| Crystal | Symmetry | Case | Method | Remark | Calculated electronic band gap [eV] | experiment |
|---|---|---|---|---|---|---|
| TiMo$_2$Al$_9$ | Fmmm, no. 69 | - | HISS | - | 0.00 | - |
| bismuth oxyselenide (Bi$_2$O$_2$Se) | I4/mmm, no. 139 | at a pressure of 2.5 GPa | PBE0 | - | 1.86 | - |
| AlBN$_2$ | Pm, no. 6 | +2.4% biaxial strain parallel to (100) | HSE06 | - | 2.66 | - |
| Nb2TiMo | Cmm2 | - | HSE06 | - | 0.00 | - |
| V$_2$Ga$_3$ | C2/m, no. 12 | - | PBEsol+DMFT | - | 0.00 | - |
| SrPdH$_4$ | Immm, no. 71 | [001]–[100] shear strain: +1.5% | HSEsol | - | 2.10 | - |
| YAgCuIn | F$\bar{4}$3m, no. 216 | same cell size and shape as ScAgCuIn | HISS+SOC | - | 0.00 | - |
| alpha-vanadium pentoxide | - | - | HSE06 | - | 3.42 | band gap = 2.23 eV |
| Cs$_2$K$_2$ZnP$_2$ | R$\bar{3}$m, no. 166 | +0.75% biaxial strain parallel to (11$\bar{2}$0) | PBEsol | - | 0.95 | - |
| Ag$_2$ZnSiSe$_4$ | Pmn2$_1$, no. 31 | - | LDA | - | 0.34 | - |
| Ag$_2$Te$_2$Se | C2/m, no. 12 | - | optB88-vdW | - | 0.00 | - |
| Ca$_2$MgS$_3$ | Cc, no. 9 | - | HSEsol | - | 4.36 | - |
| Cu$_2$Ga | P$\bar{3}$m1, no. 164 | - | PBEsol+D3 | - | 0.00 | - |
| Ba$_2$SrRuO$_6$ | I4/m, no. 87 | - | HISS | not the ground state; doubtful | 1.41 | - |
| hydrogen bromide phase III | - | at a pressure of 1.5 GPa | vdW-DF-cx | - | 4.09 | - |
| Ge4SSeTe2 | Pm | - | LDA | - | 0.71 | - |